Simulation summary

H at an interstitial site (Hᵢ) in stannite Ag₂CdGeSe₄ (growth conditions giving the lowest defect formation energy) was studied in r2SCAN+rVV10 with HSE06 band edges, where its formation energy with Fermi level in mid gap equals 1.21 eV.